Calculated properties

HfO2 (Pca21), F on O's site next to Sc on Hf's site, charge +1, spin 1/2, on the O site with 3 Hf at a mean 2.10 Å, about C1 symmetry, nucleus: O with 3 Hf at 2.03 to 2.23 Å, 2.56 Å from the atom with the most spin by r2SCAN on HSE06 geometries (remark: a lower, rearranged state exists; the electron may be partly the host's own) => ¹⁷O CQ 2.10 MHz, net unpaired spin inside the atomic Voronoi polyhedron 0.128 electrons
monoclinic ZrO2 (P21/c), tungsten-for-zirconium substitution, charge -1, spin 3/2, about C1 symmetry, nucleus: O with 2 Zr at 2.00 to 2.15 Å and 1 W at 2.03 Å, 2.03 Å from the atom with the most spin by r2SCAN on HSE06 geometries => ¹⁷O CQ -1.26 MHz, net unpaired spin inside the atomic Voronoi polyhedron 0.102 electrons